Simulation summary

Calculations on Mn3Cd11 [C2/m] with SevenNet-l3i5 (machine-learned potential) yield a lowest optical phonon frequency at Γ (imaginary shown as negative) of 27.73 cm^-1. Calculations on RuPt4Ni3Si4 [Pm] with SevenNet-0 (machine-learned potential) yield a lowest optical phonon frequency at Γ (imaginary shown as negative) of 46.64 cm^-1.